Compound  System  Functional  Remark  Enthalpy of mixing from the two-dimensional end members WTe2 and WS2 of the same structure type [meV/atom]
W3Te2S4  sheet  PBEsol+SOC  doubtful: it includes the strain energy of another functional's geometry  6.468
W4TeS7  free-standing 2D crystal  GGA-PBEsol  -  -8.201